Simulation summary

With ωB97M-V/SMD//B3LYP-D4 with no outer waters, we obtain for aqueous-phase C<sub>2</sub>H<sub>8</sub>NO⁺ (singlet, protonated at alcohol O and amine N; ligand, in any protonation state: ethanolamine) a most negative donor-atom IAO charge of -0.66 e and an IAO partial charge of the most positively charged hydrogen atom of 0.414 e.

With ωB97M-V/SMD//B3LYP-D4 with no outer waters, we obtain for aqueous Cl⁻ (singlet) a most negative donor-atom IAO charge of -1 e.

Calculations on aqueous HP2O7³⁻ (singlet, protonated at phosphoryl O; ligand, in any protonation state: pyrophosphate) with ωB97M-V/SMD//B3LYP-D4 with no outer waters yield a most negative donor-atom IAO charge of -1.21 e and an IAO partial charge of the most positively charged hydrogen atom of 0.421 e.

With ωB97M-V/SMD//B3LYP-D4 with no outer waters, we obtain for aqueous C2H5O7P2³⁻ (singlet, closed by a hydrogen bond from an acidic OH to another of its oxygens, protonated at alcohol O and phosphoryl O; ligand, in any protonation state: 1-hydroxyethane-1,1-diphosphonate) a most negative donor-atom IAO charge of -1.19 e and an IAO partial charge of the most positively charged hydrogen atom of 0.381 e.

Calculations on C<sub>3</sub>H<sub>4</sub>N<sub>2</sub> dissolved in water (singlet, protonated at ring N; ligand, in any protonation state: imidazole) with ωB97M-V/SMD//B3LYP-D4 with no outer waters yield a most negative donor-atom IAO charge of -0.49 e and an IAO partial charge of the most positively charged hydrogen atom of 0.364 e.

With ωB97M-V/SMD//B3LYP-D4 with no outer waters, we obtain for the C<sub>6</sub>H<sub>4</sub>N<sub>3</sub>⁻ anion in water (singlet; ligand, in any protonation state: benzotriazole) a most negative donor-atom IAO charge of -0.39 e.

Calculations on the C<sub>9</sub>H<sub>6</sub>NO⁻ anion in water (singlet; ligand, in any protonation state: 8-hydroxyquinolinate) with ωB97M-V/SMD//B3LYP-D4 with no outer waters yield a most negative donor-atom IAO charge of -0.83 e.

With ωB97M-V/SMD//B3LYP-D4 with no outer waters, we obtain for C<sub>2</sub>H<sub>6</sub>O<sub>7</sub>P<sub>2</sub>²⁻(aq) (singlet, protonated at alcohol O and phosphoryl O ×2; ligand, in any protonation state: 1-hydroxyethane-1,1-diphosphonate) a most negative donor-atom IAO charge of -1.14 e and an IAO partial charge of the most positively charged hydrogen atom of 0.421 e.

Calculations on aqueous-phase C<sub>7</sub>H<sub>6</sub>NO<sub>4</sub>⁺ (singlet, protonated at carboxyl O ×2 and ring N; ligand, in any protonation state: dipicolinate) with ωB97M-V/SMD//B3LYP-D4 with no outer waters yield a most negative donor-atom IAO charge of -0.55 e and an IAO partial charge of the most positively charged hydrogen atom of 0.451 e.

Calculations on C<sub>3</sub>H<sub>4</sub>O<sub>3</sub>²⁻(aq) (singlet; ligand, in any protonation state: L-lactate) with ωB97M-V/SMD//B3LYP-D4 with no outer waters yield a most negative donor-atom IAO charge of -1.06 e.

With ωB97M-V/SMD//B3LYP-D4 with no outer waters, we obtain for aqueous-phase CH<sub>4</sub>N<sub>5</sub>⁺ (singlet, protonated at ring N ×2; ligand, in any protonation state: 5-aminotetrazolate) a most negative donor-atom IAO charge of -0.23 e and an IAO partial charge of the most positively charged hydrogen atom of 0.407 e.

Calculations on CH<sub>4</sub>O<sub>3</sub>S dissolved in water (singlet, protonated at sulfuryl O; ligand, in any protonation state: methanesulfonate) with ωB97M-V/SMD//B3LYP-D4 with no outer waters yield a most negative donor-atom IAO charge of -0.98 e and an IAO partial charge of the most positively charged hydrogen atom of 0.446 e.

With ωB97M-V/SMD//B3LYP-D4 with no outer waters, we obtain for aqueous-phase C<sub>3</sub>H<sub>5</sub>N<sub>2</sub>⁺ (singlet, protonated at ring N ×2; ligand, in any protonation state: pyrazole) a most negative donor-atom IAO charge of -0.17 e and an IAO partial charge of the most positively charged hydrogen atom of 0.403 e.

With ωB97M-V/SMD//B3LYP-D4 with no outer waters, we obtain for aqueous-phase C<sub>6</sub>H<sub>6</sub>N<sub>3</sub>⁺ (singlet, protonated at ring N ×2; ligand, in any protonation state: benzotriazole) a most negative donor-atom IAO charge of -0.12 e and an IAO partial charge of the most positively charged hydrogen atom of 0.409 e.

With ωB97M-V/SMD//B3LYP-D4 with no outer waters, we obtain for H<sub>2</sub>CO<sub>3</sub> dissolved in water (singlet, protonated at O ×2; ligand, in any protonation state: carbonate) a most negative donor-atom IAO charge of -0.65 e and an IAO partial charge of the most positively charged hydrogen atom of 0.447 e.

Calculations on aqueous H2NSO3⁻ (singlet; ligand, in any protonation state: sulfamate) with ωB97M-V/SMD//B3LYP-D4 with no outer waters yield a most negative donor-atom IAO charge of -1.08 e and an IAO partial charge of the most positively charged hydrogen atom of 0.327 e.